Calculated properties

formula & case & theory & remark & mean bond length in cation layer 1 (counted from the surface, mean of both faces) [Å] & mean bond length in cation layer 2 (counted from the surface, mean of both faces) [Å] & mean bond length in cation layer 3 (counted from the surface, mean of both faces) [Å] \\
\hline
t-HfO$_2$ (100) slab in vacuum (P42/nmc, 5 cation layers) & clean slab, indexed to a 3.6 × 3.6 × 5.2 Å bulk cell & r2SCAN+rVV10 & not checked against measurements & 2.112 & 2.164 & 2.121 \\